a switching path (energies and Berry phases in r2SCAN+U) gives ordered Mg0.4Zn0.6TiO3 in Cc an ideal polarisation reversal field of 14.5 MV/cm. a switching path (energies and Berry phases in r2SCAN) gives K3Bi3Ti4V2O18 in P2 an ideal polarisation reversal field of 20.7 MV/cm. a switching path (energies and Berry phases in r2SCAN+U) predicts that actinium bismuth iron oxide (Ac3BiFe4O12) in R3 has an ideal polarisation reversal field of 2.9 MV/cm. a switching path (energies and Berry phases in r2SCAN+U) gives lead iron niobium oxide (Pb2FeNbO6) in I4mm an ideal polarisation reversal field of 5.8 MV/cm. a switching path (energies and Berry phases in r2SCAN) predicts that Rb3Bi2SbF12 in Pna2_1 has an ideal polarisation reversal field of 15.1 MV/cm.